Calculated properties

Within r2SCAN+rVV10, ordered Sn0.5Si0.125Ge0.375 in Cm, no. 8 (uniaxial [001] strain of +1%) is found to have an energy relative to the unstrained cell of 0.887 meV/atom and a uniaxial stress, positive in tension of 1.004 GPa.

Within MACE-MPA-0 (machine-learned potential), 2H-AlCuO2 in P63/mmc, no. 194 (+0.8% isotropic strain within the (10-10) plane) is found to have an energy relative to the unstrained cell of 1.645 meV/atom and a mean in-plane stress, positive in tension of 3.141 GPa.